DFT results

HSE06 on r2SCAN geometries gives a Zn atom (bonded to 3 O and 1 H; to 4 O without the defect; 1.89 Å from the defect) at an O vacancy holding one H (charge -1; as H on metal; the missing O was bonded to 2 Ga and 1 Zn; nearest metals Zn at 1.8 Å, Ga at 1.9 Å, Ga at 2.1 Å, Zn at 2.7 Å and Ga at 3.4 Å) in amorphous Ga-Zn oxide (Ga:Zn = 1:2) (remark: such values missed their lab check; a learned potential made the glass; metals trap two of the electrons, and in HSE06 such forms are almost never as stable as charge +1) a C_Q(⁶⁷Zn) of 39.7 MHz.

HSE predicts that a tin-for-sulfur substitution in Zn$_4$SeS$_3$ [P$\bar{4}$3m] (ordered alloy) has a full width at half maximum of the emission band at room temperature for electron capture at charge +1 of 0.41 eV.

HSE predicts that a defect pair of a missing gallium atom and a nitrogen-for-oxygen substitution in beta-gallia (Ga site with 4 O neighbours at a mean 1.84 Å and O site with 3 Ga neighbours at a mean 1.87 Å, magnetic moment 2 μ_B at q = 0 and 1 μ_B at q = -1) (remark: one charge is never the lowest (negative U); such energies were too low in their lab check) has an E$_{abs}$ for electron photoemission to the conduction band from q = -1 (vertical) of 2.87 eV.

PBE0-D3(BJ)//ωB97X-D3(BJ) predicts that the gas-phase dissociative ionization e⁻ + ScCl3(PMe3) → ScCl3 + PMe3⁺ + 2 e⁻ (remark: not checked against measurements) has a thermochemical reaction threshold ΔE(0 K) of 9.23 eV.

r²SCAN predicts that a defect pair of a nitrogen-for-oxygen substitution and a hafnium-for-aluminum substitution in theta-aluminium oxide [C2/m] (global-minimum configuration found for each charge state) (remark: not checked against measurements) has a (−1/−2) CTL above the VBM of 5.51 eV, a pressure coefficient of the energy separation from the VBM up to the (-1/-2) level of 14 meV/GPa and a linear pressure coefficient of E$_{CBM}$ − ε(-1/-2) of 31 meV/GPa.

r2SCAN+rVV10//rev-vdW-DF2 gives atomic Ir adsorbed on Si-terminated IrSi(011) (axes b < a < c) precovered with 16.5 Si per nm² (1.57 nm² cell) (remark: the same calculation in rev-vdW-DF2 missed its lab check on clean surfaces; the surface itself rearranges) a formation energy relative to Ir(s) of -1.10 eV and an adsorption energy relative to that on the clean surface (positive = destabilized) of -2.43 eV.

r²SCAN gives a substitutional beryllium dopant in C (carbon) [Fd$\bar{3}$m] (charge state +1, 3 unpaired electrons) a smallest eigenvalue of the on-site force-constant matrix of Be of 17.4 eV/Å², an intermediate principal value of the onsite force-constant tensor Φ$_{ii}$ of the beryllium atom of 18.4 eV/Å² and an on-site spring constant k$_{max}$ of beryllium in the direction of greatest stiffness of 18.4 eV/Å².

DD-r2SCAN predicts that Pt on Si's site in 3C-SiC [F-43m] (net spin 2 μB at charge 0 and 3 μB at charge -1) (remark: the spin is unsure) has a (0/−1) CTL above the VBM of 1.84 eV and a (0/−1) CTL below the CBM of 0.76 eV.

r2SCAN+rVV10 gives Zn-Ti co-doped wurtzite GaN with 8.33% Zn and 8.33% Ti on the cation sites ((0001) film, in-plane biaxial strain +2%, a single quasi-random Ga$_{40}$Zn$_4$Ti$_4$N$_{48}$ configuration, best (lowest) unconstrained path found for reversing P in 48 f.u.) (remark: not checked against measurements) a barrier height for polarization switching of 95.1 meV per formula unit.

r2SCAN ΔSCF on r2SCAN+rVV10 geometries gives a C atom (in a molecule with no bond to the surface; bonded to 3 H and C; one of 2 alike) of intact adsorbed Ru(EtCp)2 on HfO$_2$ (amorphous, 6.7 surface OH per nm²) (adsorbed at a surface density of 0.84 × 10¹⁴ per cm²) (remark: not checked against measurements; one small patch, and a learned potential made the glass) a core-level C 1s binding-energy shift (relative to C bonded to 3 H and C in gaseous Ru(EtCp)2) of -1.12 eV, an initial-state part of the C 1s shift (relative to C bonded to 3 H and C in gaseous Ru(EtCp)2) of -0.14 eV and a final-state (screening) part of the C 1s shift (relative to C bonded to 3 H and C in gaseous Ru(EtCp)2) of -0.98 eV.

GGA-PBEsol predicts that a silicon-for-zirconium substitution in monoclinic zirconium oxide [P2$_1$/c] (charge q = 0, with off-site relaxation of Si) has a smallest eigenvalue of the on-site force-constant matrix of Si of 22.8 eV/Å², an intermediate principal value of the onsite force-constant tensor Φ$_{ii}$ of the silicon atom of 33.6 eV/Å² and an on-site spring constant k$_{max}$ of silicon in the direction of greatest stiffness of 36.1 eV/Å².

RPBE//rev-vdW-DF2 predicts that the reaction Hf(NH2)Cp2* + H* → Hf(NH2)(Cp)* + CpH* on Hf/N-terminated HfN(100) (remark: this method puts whole depositions too far uphill) has a ΔE$_r$ (each adsorbed species calculated separately) of -0.09 eV.

DD-PBE0 on HSE06 geometries predicts that a defect pair of a missing oxygen atom and a titanium-for-magnesium substitution in MgO (magnesium monoxide) [Fm$\bar{3}$m] (charge -1, spin 3/2, about C4v symmetry, nucleus: Ti with 5 O at 2.23 to 2.36 Å, part of the defect and with the most spin) (remark: not checked against measurements) has a ⁴⁷Ti quadrupolar coupling constant of 17.7 MHz.

optB86b-vdW on r2SCAN geometries predicts that potassium diffusing by the vacancy mechanism in Ta$_2$N (tantalum heminitride) [P$\bar{3}$1m] (replacing tantalum, with a tantalum-site vacancy as its partner) (remark: the same calculation in r2SCAN missed its lab check) has an activation energy for diffusion with a frozen-in vacancy concentration of 3.47 eV.

r²SCAN gives Bi on Al's site in rhombohedral LaAlO3 [R-3c] (net spin 0 μB at charge +2 and 1 μB at charge +1) (remark: one charge is never the lowest (negative U); such barriers missed their lab check, and real ones can be far lower) a Marcus barrier for electron capture in charge state +2 of 0.15 eV, a classical thermal barrier for hole capture from the 1D configuration-coordinate model, starting charge state +1 of 0.34 eV and an activation barrier for capture of a hole at charge +1, Marcus model of 0.21 eV.

r2SCAN+rVV10//rev-vdW-DF2 predicts that SiH3CH3 adsorbed on Si-terminated PtSi(011) (axes b < a < c) precovered with 3.8 CH2CHCH2 per nm² (simulation cell of 1.58 nm² in the surface plane) (remark: the same calculation in rev-vdW-DF2 missed its lab check on clean surfaces) has an adsorption energy, with more negative values meaning stronger binding of -0.38 eV and an adsorption energy relative to that on the clean surface (positive = destabilized) of -0.06 eV.

GGA-PBEsol gives ZrO$_2$ (polar orthorhombic Pca2₁) doped with Mg on 6.25% of the cation sublattice and charge-balanced by vacancies on 3.12% of O sites (uniform switching with polar-spacer interchange, (111) film, ε$_{biax}$ = 0%, one quasirandom Zr$_{30}$Mg$_2$O$_{62}$ cell) (remark: not checked against measurements) a barrier height for polarization switching of 29.7 meV per formula unit, an end-point energy difference of the switching path (final minus initial) at fixed dopant arrangement of 26.1 meV per formula unit and a spontaneous polarization P$_s$ (half the switched charge along c) of 44.2 μC/cm².

HSE predicts that Hf on Al's site next to Y on Al's site in wurtzite AlN [P63mc] (charge -1, spin 1, about Cs symmetry, nucleus: Al with 4 N at 1.88 to 1.90 Å, 5.44 Å from the atom with the most spin, mean of 2 alike) (remark: the isotropic part lacks core polarization) has an isotropic component of the aluminum-27 hyperfine interaction of 7.20 MHz and a ²⁷Al anisotropic hyperfine constant b (A∥ = a + 2b) of 0.42 MHz.

transition-state theory on r2SCAN+rVV10 gives one Ne atom in Y$_2$Si$_2$O$_7$ glass (at one cell's bottleneck, in a ring of 3 Y, 1 Si and 4 O atoms, centred 1.74 Å from the nearest atom of the undisturbed glass, closest contact Ne to O 2.27 Å) (remark: not checked against measurements; a learned potential made the glass; bonds of the glass change; uncertain by an order of magnitude or more; a real film may be far more permeable) a log10 of that cell's dilute-gas permeability in mol/(m s Pa) at 25 °C of -40.6, a log10 of that cell's dilute-gas permeability in mol/(m s Pa) at 200 °C of -30.8, a log10 of that cell's dilute-gas permeability in mol/(m s Pa) at 400 °C of -25.8 and a log10 of that cell's dilute-gas permeability in mol/(m s Pa) at 900 °C of -20.8.

HSE gives a tellurium-for-oxygen substitution in bixbyite indium sesquioxide [Ia$\bar{3}$] (net magnetization 0 μB (q = +6), 1 μB (q = +5), metastable geometry for q = +6) (remark: it has rearranged away from the named sites; a lower state was found; one charge is never the lowest (negative U); an unsure charge correction; one vibration describes it poorly; from an extrapolated curve; such values missed their lab check) a S (q = +5, from the q = +6 geometry) of 72.

r2SCAN-D4//ωB97X-D3(BJ) predicts that the gas-phase oxidative addition CuCp + CH4 → CuH(CH3)Cp (remark: the same calculation in ωB97M-V missed its lab check on transition metals' reaction enthalpies; a species has a lower, rearranged form; a species is a high-lying triplet, not what would really form) has a 298 K reaction enthalpy of 161.1 kJ/mol.

PBE0-D4//rev-vdW-DF2 predicts that the sublimation Na3(C7H18NSi)3(s) → Na3(C7H18NSi)3(g) (C7H18NSi has SMILES CC(C)(C)[N-][Si](C)(C)C) (crystalline molecular solid, P$\bar{1}$, 2 formula units per primitive unit cell, crystallographic disorder removed in the model) (remark: the same calculation in rev-vdW-DF2 missed its lab check on differences between like compounds) has an energy of sublimation in the static-lattice approximation of 144.5 kJ/mol, an enthalpy of sublimation at 298 K, estimated as the static sublimation energy minus 2RT of 139.5 kJ/mol and a dispersion component (D4) of the static energy of sublimation of 149.7 kJ/mol.

HSE06 on r2SCAN geometries gives a Zn atom (bonded to 4 O; 3.05 Å from the defect) at an O vacancy (charge 0; the missing O was bonded to 3 In; nearest metals In at 1.9 Å, In at 2.0 Å, In at 2.5 Å, Zn at 3.0 Å and Zn at 3.1 Å) in amorphous In-Zn-O with In:Zn = 2:1 (remark: such values missed their lab check; a learned potential made the glass) a C_Q(⁶⁷Zn) of -18.5 MHz.

r²SCAN predicts that an O atom (bonded to 2 In, 1 Ga and 1 Zn; 3.48 Å from the defect) at an O vacancy (charge 0; the missing O was bonded to 1 In and 2 Ga; nearest metals In at 1.4 Å, Ga at 1.8 Å, Ga at 2.3 Å, In at 3.5 Å and In at 3.5 Å) in amorphous indium gallium zinc oxide with an atomic ratio of In:Ga:Zn = 3:1:1 (remark: not checked against measurements; a learned potential made the glass; it may ionize in a larger cell; with the core hole its sign may differ) has an initial-state O 1s binding energy relative to the average for oxygen in the defect-free film of -0.23 eV and an O 1s binding energy shift without final-state effects, relative to the same atom in the absence of the defect of 0.09 eV.